First-principles data

Formula	Space group	System	Theory	Remark	Result
Ti5Pd	Cmmm	(100) surface, 8.7 Å film	DFT-PBEsol	-	average DOS within approximately ±0.2 eV of the Fermi level 1.523 states/eV per atom
Sn2S3Te	-	P substituting for S (site 2 of 3) in a sheet, 1 in 18	DFT-PBEsol	doubtful	E_vac − EF 5.31 eV
Ge3SiC4	Cm	P_C center (site 3 of 3), 1 in 16	WC	doubtful: it includes the strain energy of another functional's geometry	substitution energy E_sub -0.10 eV
Hf5TaC4N2	P-3m1	neutral V_N center, 36-atom cell, from the pure elements	r2SCAN+SOC	doubtful: it includes the strain energy of another functional's geometry	defect formation enthalpy ΔHf 3.27 eV
CuC4NH3I	P-1	-	mBEEF	-	electron effective mass 2.93 mₑ
BiSO	I4/mmm	-	MACE-MPA-0 (machine-learned potential)	-	arithmetic mean of the Voigt and Reuss shear moduli 25.74 GPa; Hill-averaged Young's modulus 70.47 GPa; C11 144.2 GPa; C12 87.16 GPa; C13 53.29 GPa; C33 136.7 GPa
Hf2Ir	Fd-3m	-	PET-OMAD-S (machine-learned potential)	-	incompressibility 154 GPa
YGe2TaO8	I-4	neutral Ta_Ge center (site 1 of 2), 24-atom cell	DD-r2SCANH	-	calculated widest band gap in the vicinity of the Fermi level 3.965 eV; calculated energy gap between occupied and unoccupied states 0.000 eV; net spin magnetisation per cell 1 μB; maximum atom-resolved spin moment 0.424 μB
La2Pt2SbP	P3m1	-	r2SCAN+SOC	-	average DOS within approximately ±0.2 eV of the Fermi level 0.373 states/eV per atom
Li5NbO5	C2/c	-	r2SCAN+D3(BJ)	-	calculated widest band gap in the vicinity of the Fermi level 4.504 eV; calculated energy gap between occupied and unoccupied states 4.504 eV
CaLa2CrO6	R-3	substitutional vanadium impurity at the chromium site, 1 in 4	DFT-PBEsol	-	average DOS within approximately ±0.4 eV of the Fermi level 0.327 states/eV per atom; electron spin polarization in an energy window around EF 88.97 %; net spin magnetisation per cell 7 μB; maximum atom-resolved spin moment 1.904 μB
MnS2O6F2	P-3	neutral Mn_S center, 33-atom cell	DFT-r2SCAN	-	net spin magnetisation per cell 16 μB; maximum atom-resolved spin moment 4.039 μB